First-principles data

Formula; Symmetry; Case; Functional; Remark; Maximum zone-center phonon frequency (no LO-TO splitting) [cm-1]
rhombohedral Sc2SiGeSe6; R3, no. 146; -; HSE06+D3(BJ); without LO-TO splitting; 481
cubic Ag3SbO4; P-43n, no. 218; -1% strain applied along the [110] axis; PET-OMat-S (machine-learned potential); without LO-TO splitting; 644